KCa2Fe4As4F2 (I4/mmm): calculated and measured properties

Band gap: calculated: r2SCAN 0.00 eV | experiment: 0 eV (12442 type, a metal, no gap)